First-principles data

According to PBE0, the Sn-Sn pair (Sn_Zn–Sn_Zn) in ZnO (remark: at or just beyond a band edge in HSE06) has a (2+/0) level relative to the valence band maximum of 3.05 eV and a (2+/0) level's depth below the conduction band minimum of 0.16 eV.

At the DFT-HSE06 level, Cl on the O site in SrZr4P6O24 (#148) (18f (0.06, 0.22, 0.4)) shows a (1+/1-) level relative to the valence band maximum of 4.36 eV and a (1+/1-) level's depth below the conduction band minimum of 2.06 eV.

At the DFT-HSE06 level, a B vacancy in YB3O6 (#72) (site multiplicity 4, Wyckoff letter b, coordinates 0.5, 0, 0.25) (remark: further charges may be stable) shows a (1-/2-) level relative to the valence band maximum of 2.28 eV, a (1-/2-) level's depth below the conduction band minimum of 4.65 eV, a (2-/3-) level relative to the valence band maximum of 2.42 eV and a (2-/3-) level's depth below the conduction band minimum of 4.51 eV.

At the r2SCAN+rVV10 with HSE06 band edges level, interstitial O in alpha-V2O5 (Pmmn) (remark: further charges may be stable) shows a (0/2-) level relative to the valence band maximum of 2.63 eV and a (0/2-) level's depth below the conduction band minimum of 0.63 eV.

According to DFT-HSE06, Nb on Hf's site in cotunnite HfO2 (Pnma) has a (1+/0) level relative to the valence band maximum of 3.52 eV, a (1+/0) level's depth below the conduction band minimum of 1.46 eV, a (0/1-) level relative to the valence band maximum of 4.06 eV and a (0/1-) level's depth below the conduction band minimum of 0.92 eV.

According to r2SCAN with HSE06 band edges, a N antisite on the Ge site in beta-NaFeO2-type ZnGeN2 has a (1+/0) level relative to the valence band maximum of 1.77 eV, a (1+/0) level's depth below the conduction band minimum of 1.48 eV, a (0/1-) level relative to the valence band maximum of 2.54 eV and a (0/1-) level's depth below the conduction band minimum of 0.71 eV.

At the DFT-HSE06 level, Ti on Nb's site in NbO(AsO4) (P4/n) shows a (2+/1+) level relative to the valence band maximum of 1.32 eV, a (2+/1+) level's depth below the conduction band minimum of 3.51 eV, a (1+/0) level relative to the valence band maximum of 1.33 eV, a (1+/0) level's depth below the conduction band minimum of 3.51 eV, a (0/1-) level relative to the valence band maximum of 1.51 eV and a (0/1-) level's depth below the conduction band minimum of 3.32 eV.

According to DFT-HSE06, Ni on Mg's site in chalcopyrite MgSiAs2 (I-42d) has a (0/1-) level relative to the valence band maximum of 1.11 eV and a (0/1-) level's depth below the conduction band minimum of 0.70 eV.

According to r2SCAN+rVV10 with HSE06 band edges, an Au vacancy in Bi4Au3Sm3 (#220) (remark: 4f levels left out) has a (0/1-) level relative to the valence band maximum of 0.01 eV and a (0/1-) level's depth below the conduction band minimum of 0.76 eV.

According to r2SCAN with HSE06 band edges, O on the S site in FeSbS (#14) has a (2+/1+) level relative to the valence band maximum of 0.40 eV, a (2+/1+) level's depth below the conduction band minimum of 0.91 eV, a (1+/0) level relative to the valence band maximum of 0.82 eV, a (1+/0) level's depth below the conduction band minimum of 0.50 eV, a (0/1-) level relative to the valence band maximum of 1.14 eV and a (0/1-) level's depth below the conduction band minimum of 0.17 eV.

According to r2SCAN with HSE06 band edges, an O self-interstitial in Li4SeO5 (#15) has a (2+/1+) level relative to the valence band maximum of 0.34 eV, a (2+/1+) level's depth below the conduction band minimum of 4.47 eV, a (1+/0) level relative to the valence band maximum of 1.50 eV, a (1+/0) level's depth below the conduction band minimum of 3.31 eV, a (0/1-) level relative to the valence band maximum of 2.92 eV and a (0/1-) level's depth below the conduction band minimum of 1.88 eV.

At the DFT-HSE06 level, O on the Br site in beta-ZrNBr (remark: further charges may be stable) shows a (1+/1-) level relative to the valence band maximum of 0.23 eV and a (1+/1-) level's depth below the conduction band minimum of 2.14 eV.

At the DFT-HSE06 level, Zr on the In site in wurtzite InAs shows a (1+/0) level relative to the valence band maximum of 0.47 eV and a (1+/0) level's depth below the conduction band minimum of 0.00 eV.

According to DFT-HSE06, the H interstitial in GaMgF5 (#20) has a (1+/1-) level relative to the valence band maximum of 6.63 eV and a (1+/1-) level's depth below the conduction band minimum of 1.70 eV.

According to DFT-r2SCAN, the C-As pair (C_O–As_Si) in low quartz (SiO2) (remark: As_Si–C_O(-3) has rearranged away from the named sites; the host may rearrange around As_Si–C_O(-3); As_Si–C_O(-3) may not be converged; As_Si–C_O can rearrange into a lower defect) has a (1-/3-) level relative to the valence band maximum of 6.07 eV.

According to DFT-HSE06, F on the O site in AuAsO4 (#15) (8f (0.02, 0.23, 0.07)) has a (1+/0) level relative to the valence band maximum of 1.81 eV, a (1+/0) level's depth below the conduction band minimum of 1.90 eV, a (0/1-) level relative to the valence band maximum of 3.05 eV and a (0/1-) level's depth below the conduction band minimum of 0.67 eV.